{"compound": "ML GeS (structure type: SnS)", "system": "at +4% strain along the armchair axis with the other axis held, in a form that is relaxed from a start with the two planes slid opposite ways, and the metals close together between the chalcogens, on the polar form's lattice", "method": "DFT-r2SCAN", "remark": "not checked against measurements", "energy measured from that of the polar phase [meV per 4-atom cell]": 99.44}